{"formula": "hydroxylated wurtzite ZnO(0001) (5.6 bridging OH/nm²)", "case": "Zn atom (bonded to 2 C, and to O and 2 Zn of the surface) of intact adsorbed ZnEt2, coverage = 0.92/nm2", "xc": "r2SCAN+rVV10", "remark": "the slab has an unscreened polarization field; at best metastable, as a reacted form is lower; a bond of the surface opens", "shortest Zn–C bond length [Å]": 2.02, "maximum Zn–C bond length [Å]": 2.09, "interatomic distance of the Zn-O bond (adsorbate to substrate) [Å]": 1.91, "shortest bond length Zn-Zn (to the surface) [Å]": 2.60, "longest bond length Zn-Zn (to the surface) [Å]": 2.63, "height above the topmost non-hydrogen atom of the adsorbate-free surface [Å]": 0.6}